hexagonal Bi3Ca2Ba (#189) / DFT-r2SCAN / principal EFG component Vzz at Bi: 107.73 10²¹ V/m² / Bi quadrupolar asymmetry parameter ηQ: 0.07 / highest ²⁰⁹Bi NQR frequency: 183.1 MHz